Computed values

compound & space group & case & theory & result \\
\hline
Ga₃Ge₂ & R3̄m & - & GGA-PBEsol & bulk modulus 61 GPa \\
CuGa₂PS₂ & I4̄m2 & +3% uniaxial strain along [001] & r²SCAN & orientationally averaged effective hole mass (harmonic average) 0.406 m0; E_strain 4.242 meV per atom; σ (uniaxial, tension positive) 2.404 GPa \\
BiCl3 & Pmmn & - & DSH & absorption edge at α = 10 μm⁻¹ 5.681 eV; spectral reflectance at 589 nm 12.02 %; real refractive index (589 nm) 2.062; 589 nm extinction coefficient 0.000; real refractive index (193 nm) 2.905; 193 nm extinction coefficient 1.016 \\
Ta₅Mo₃N₈ & Amm2 & - & GGA-PBEsol & bulk modulus 366 GPa \\
Sr₂Cu₆Sn & C2/m & - & GGA-PBEsol & density of states N(E) averaged over approximately EF ± 0.2 eV 0.414 states/eV per atom \\
LiO₂Br & P4₂/ncm & +1.2% biaxial strain in the (001) plane & HSE06+D3 & calculated minimum vertical band gap 3.245 eV \\
Mn₅Co₃PtNi & P4mm & - & LDA (VWN) & density of states N(E) averaged over approximately EF ± 0.2 eV 0.890 states/eV per atom; DOS spin polarization near EF 47.12 %; largest local magnetic moment (spin contribution) 3.187 μ_B \\
Pt2PbGa2 & P63/mmc & - & PET-MAD-S 1.6 (machine-learned potential) & minimum optical phonon frequency ω_min at the Γ point (imaginary modes negative) 44.21 cm^-1 \\
CoAu₂Sn₂ & P3m1 & - & WC & calculated VBM–CBM gap 0.0 eV \\
Ru₂NiAgAl₆ & Amm2 & - & PET-OMat-S (machine-learned potential) & mean atomic volume 14 Å³/atom \\
PdRuF₆ & P312 & - & r²SCAN & density of states N(E) averaged over approximately EF ± 0.2 eV 0.515 states/eV per atom; largest local magnetic moment (spin contribution) 1.434 μ_B \\
W₆PtRh & P4/mmm & +1% uniaxial strain along [001] & r²SCAN & calculated VBM–CBM gap 0.0 eV \\